{"formula": "BaCo3Ni2", "sg": "#191", "xc": "PET-OMat-S (machine-learned potential)", "compression modulus [GPa]": 82}
{"formula": "Mn2FeNi2CoAl2", "sg": "#115", "xc": "r2SCAN meta-GGA", "remark": "doubtful: the run may have ended in a false, metastable or unconverged electronic or spin state", "C11 [GPa]": 164.6, "C12 [GPa]": -68.22, "C13 [GPa]": 12.61, "C33 [GPa]": -69.90}
{"formula": "EuPt4Ag", "sg": "F-43m", "xc": "HSE06 hybrid DFT", "remark": "not the ground state", "average volume per atom [Å^3/atom]": 18.3}
{"formula": "FeIr2Ga3", "sg": "#123", "xc": "WC", "DOS within ~0.2 eV of EF [states/eV per atom]": 0.404}
{"formula": "In4SiO8", "sg": "#12", "xc": "DFT (PBEsol)", "average volume per atom [Å^3/atom]": 13.0}
{"formula": "PtZnPb2O6", "sg": "#146", "case": "lattice fixed to that of PtNiPb2O6", "xc": "DFT (PBEsol)", "DOS within ~0.2 eV of EF [states/eV per atom]": 0.431}
{"formula": "C2H6IAs", "sg": "#61", "xc": "optB88-vdW", "theoretical Eg (direct) [eV]": 2.704}
{"formula": "CoMn", "sg": "P3m1", "case": "-2.4% biaxial strain in the (10-10) plane", "xc": "DFT-LDA", "DOS within ~0.2 eV of EF [states/eV per atom]": 1.614, "avg. Fermi velocity vF [10⁵ m/s]": 2.165, "spin polarization near EF [%]": -3.41, "highest spin moment of any atom [Bohr magnetons]": 0.460}
{"formula": "ordered Cu2Zn0.5Hg0.5SnSe3Te", "sg": "#8", "case": "uniaxial strain ∥ [010]: +3%", "xc": "r2SCAN meta-GGA", "theoretical energy gap [eV]": 0.00}
{"formula": "FeCoNi2", "sg": "Pmm2", "case": "+0.75% shear strain between [001] and [100]", "xc": "vdW-DF-C09", "DOS within ~0.2 eV of EF [states/eV per atom]": 0.736, "spin polarization near EF [%]": -52.88, "highest spin moment of any atom [Bohr magnetons]": 2.654}
{"formula": "Ba4Zn6TlSiSn8", "sg": "I-42m", "xc": "PET-OMat-S (machine-learned potential)", "lowest optical-branch frequency at the BZ center (negative for an imaginary mode) [cm-1]": 42.87}
{"formula": "CrSn2", "sg": "#180", "xc": "TASK", "DOS within ~0.2 eV of EF [states/eV per atom]": 0.473, "spin polarization near EF [%]": 16.10, "highest spin moment of any atom [Bohr magnetons]": 4.178}
{"formula": "ZrSe2O6", "sg": "#164", "case": "-3% isotropic strain within the (0001) plane", "xc": "HSE06+D3", "remark": "doubtful: it relaxed to a cell whose proportions differ from the given one's by over 8%", "theoretical Eg (direct) [eV]": 5.623, "total energy per atom referenced to zero strain [meV atom⁻¹]": 17.54, "mean in-plane stress σ∥ (positive = tensile) [GPa]": -5.299}
{"formula": "La6SbBi5", "sg": "#12", "xc": "mBEEF", "remark": "doubtful: it includes the strain energy of another functional's geometry", "formation energy from the elements [eV atom⁻¹]": -1.23}
{"formula": "LiZr3O6", "sg": "#8", "xc": "r2SCAN meta-GGA", "average volume per atom [Å^3/atom]": 12.6}
{"formula": "BaIn4GeSi2", "sg": "#123", "case": "lattice fixed to that of BaMg4GeSi2", "xc": "DFT (PBEsol)", "mean distance to the closest neighbouring atom [Å]": 2.727, "average nearest-neighbor distance at the 4-coordinate In site [Å]": 2.780}